{"formula": "amorphous InGaZnO4 quenched at 270 K/ps", "case": "Zn atom (bonded to 4 O at 1.96 to 2.07 Å), defect-free, melt-quenched sample 5", "xc": "r2SCAN with semicore states", "remark": "such values missed their lab check; a learned potential made the glass; the sign means little, as η is near 1", "quadrupole coupling C_Q of ⁶⁷Zn [MHz]": 15.5}